{"compound": "Cd3S2Se", "space_group": "P3m1", "method": "PET-MAD-S 1.6 (machine-learned potential)", "formation energy [eV per atom]": -0.80}
{"compound": "orthorhombic Nb₂OC", "space_group": "#44", "method": "GGA-PBEsol", "bulk modulus [GPa]": 291}
{"compound": "orthorhombic Hf₃ZrO₈", "space_group": "#38", "system": "neutral interstitial Hf, supercell of 24 atoms", "method": "HSEsol", "calculated widest gap near the Fermi level [eV]": 3.217, "calculated gap between filled and empty levels [eV]": 1.407}
{"compound": "trigonal HfOTe", "space_group": "#156", "system": "O-site N, doped with 25% nitrogen", "method": "r²SCAN", "lattice constant a [Å]": 3.506, "lattice constant c [Å]": 5.985, "mean distance from the doped site to its 3 nearest neighbours [Å]": 2.080}
{"compound": "MoSTe", "system": "S-site P in a sheet, doped with 14.3% phosphorus", "method": "revPBE", "remark": "doubtful: the moment doesn't fit the electron count, so bands are partly filled on this k-mesh", "calculated widest gap near the Fermi level [eV]": 0.692, "calculated gap between filled and empty levels [eV]": 0.000}
{"compound": "tetragonal BeZnS₂", "space_group": "#115", "method": "HSE", "calculated band gap [eV]": 4.16}
{"compound": "orthorhombic AgTlTe", "space_group": "#62", "system": "(010) facet, 9.7 Å thick film", "method": "r²SCAN", "ionization potential [eV]": 4.66}
{"compound": "trigonal Mo₄SSe₃Te₄", "space_group": "#156", "system": "Te-site Sb (site 3 of 4), 1 of 12 replaced", "method": "PBE+D3(BJ)", "remark": "doubtful", "net spin moment of the cell [μB]": 0.282, "largest spin moment on one atom [μB]": 0.038}
{"compound": "monoclinic BiInSb₂Te₆", "space_group": "#8", "system": "two-dimensional crystal, 2 layers thick", "method": "r2SCAN+rVV10", "remark": "doubtful", "electron affinity [eV]": 4.57}
{"compound": "monoclinic Y₂Hf₂O₇", "space_group": "#12", "system": "(010) facet, 14.1 Å thick film", "method": "r²SCAN", "ionization potential [eV]": 5.82}
{"compound": "CoSi₂", "system": "(111) surface slab, ≈9 Å thick, Si → W substitution at the outermost Si sites", "method": "GGA-PBE", "density of states within about 0.2 eV of the Fermi level [states/eV per atom]": 0.466, "spin polarisation near the Fermi level [%]": 50.98, "largest spin moment on one atom [μB]": 0.325}
{"compound": "wurtzite AlP", "space_group": "P63mc", "system": "(10-10) surface, 6.7 Å film", "method": "LAK", "calculated smallest direct gap [eV]": 2.870, "experimental value": "bulk AlP (F-43m): smallest direct gap 3.6 eV (298 K)"}